Simulation summary

Within PBEsol on HSE06 geometries, the Li-Sc pair (Li_Al–Sc_Al) in wurtzite AlN (charge +1, spin 3/2, about Cs symmetry, nucleus: N with 3 Al at 1.91 to 1.94 Å and 1 Li at 2.11 Å, with the most spin) is found to have an isotropic ¹⁴N hyperfine coupling a of 4.12 MHz, an axial ¹⁴N hyperfine coupling b (A∥ = a + 2b) of 7.84 MHz, a quadrupole coupling eQVzz/h of ¹⁴N of 3.47 MHz and a net spin on the atom (in its Voronoi cell) of 0.539 electrons.